r2SCAN gives ScCu2Zn in P4/mmm a volume of 14.7 Å^3/atom.
PET-OMAD-S (machine-learned potential) gives Ga2Al2B3As7 in R3m (biaxially strained by +3% in the (0001) plane) a volume of 19.6 Å^3/atom.
r2SCAN gives MnBiNO in P4/nmm (12 GPa) a volume of 13.4 Å^3/atom.
PBEsol predicts that ordered Ga0.5Al0.5P0.5As0.5 in Pmm2 (biaxially strained by -2% in the (001) plane) has an elastic strain energy of 7.002 meV per atom and a mean in-plane stress σ∥ (positive = tensile) of -2.609 GPa.
HSE06+D3(BJ) gives HfSnPt2S8 in P2/m (remark: doubtful: it includes the strain energy of another functional's geometry) a ΔHf of -0.82 eV/atom.
r²SCAN+D3(BJ) predicts that TaV2S3Se3 in Cm (in the TaMo2S3Se3 lattice) has a magnetic moment of 0.32 μB per atom.
PET-OMat-S (machine-learned potential) predicts that Au7Si in Fm-3m has a ΔHf of 0.08 eV/atom.
PBEsol gives C12H12Cl4N2Ni in P-1 an electron effective mass m* of 1.02 m_e.
r²SCANh predicts that HfGeO4 in Cmmm (biaxially strained by -2.4% in the (100) plane) has a calculated band-gap energy of 3.30 eV.
PBEsol predicts that Ca3Hg3As2Sb in P-62m (remark: doubtful: the cell is unstable against strain in DFT) has a bulk modulus of 51 GPa.
PET-MAD-S 1.6 (machine-learned potential) predicts that Sc2Pb in P4/nmm has a volume of 24.5 Å^3/atom.
PBEsol predicts that SmNiRuGe2 in I-4m2 has a bulk modulus of 116 GPa.
PET-OMAD-S (machine-learned potential) gives ordered NbPdSi0.75Ge0.25 in Pm (-2.4% [010] uniaxial strain) a volume of 14.9 Å^3/atom.
HSE06 gives ordered In0.5Al0.5Se in I-42d (2 GPa) a volume change of -7.252 %.
PBEsol gives Ta2Cu3 in I4/mmm a density of states within about 0.2 eV of the Fermi energy of 0.811 states/eV per atom.
PBEsol predicts that CaMg3Hf4Co6 in Pm has a calculated band-gap energy of 0.00 eV.
LDA predicts that Mo5Ru3Ni2 in Cm (10 GPa) has a density of states within about 0.2 eV of the Fermi energy of 0.924 states/eV per atom.
r2SCAN predicts that Ni3Si4 in C2/m (biaxially strained by +1.2% in the (010) plane) has a volume of 12.6 Å^3/atom.
r2SCAN predicts that Ag5Ge in C2/m has a density of states within about 0.2 eV of the Fermi energy of 0.264 states/eV per atom.
MACE-MPA-0 (machine-learned potential) predicts that Ga2Al4AsBi5 in P3m1 (+2% (11-20) biaxial strain, out-of-plane dimension fixed) has an elastic strain energy of 7.695 meV per atom and a mean in-plane stress σ∥ (positive = tensile) of 1.856 GPa.
PBEsol gives NaLaIn2Cl6 in R3 a mass per unit volume of 3.268 g/cm3, an average nearest-neighbor distance of 2.829 Å, a unit-cell parameter a of 7.579 Å, a lattice parameter c of 18.52 Å and a ⟨dNN⟩ (Na site, 6-fold coordination) of 2.810 Å.
r2SCAN gives ordered Cs0.5Rb0.5LaO2 in P-6m2 a bulk modulus of 71 GPa.
rSCAN gives Ti2TaAl3 in Cmmm a density of states within about 0.2 eV of the Fermi energy of 0.600 states/eV per atom.
PBEsol+DMFT gives Pt2RhCoAl4 in Cmmm a calculated band-gap energy of 0.00 eV.